First-principles data

Crystal; Symmetry; System; Method; Remark; Result
MgSiSbAs; I2_12_12_1, No. 24; -; HSE06 hybrid DFT; -; bulk modulus B_0 55 GPa
Hf4Ti2OsRu; P4/mmm; -; DFT (PBEsol); -; mean atomic volume 18 Å³ per atom
Ag5InSn; P4/mmm, No. 123; Ge atom occupying a Sn lattice site, 1 out of 4; r2SCAN meta-GGA; doubtful: a reported test of magnetic order or of stability may not show what is said of it; "a 4.296 Å; lattice constant c 7.528 Å"
Ga2Al3P5; I-4m2, No. 119; neutral interstitial O atom, 50-atom supercell, elemental reference states; DFT (PBEsol); -; E_f -1.9 eV
CrHfCN; Cm, No. 8; Mn atom occupying a Cr lattice site, 1 out of 8; N12; -; calculated energy gap between occupied and unoccupied states 0.000 eV
B8 magnesium telluride; -; Sn atom occupying a Te lattice site, 1 out of 36; DFT (PBEsol); doubtful; "total magnetization of the cell 0.500 μB; maximum spin magnetic moment on a single atom 0.139 μB"
Al2SbBi (110); I-42d, No. 122; slab thickness = 8.8 Å; HSE06 hybrid DFT; -; surface energy γ 0.5 J/m^2
Sr3Zn2Sn2; Immm; (010) surface, 12.0 Å film; HSE06 hybrid DFT; -; workfunction 3.4 eV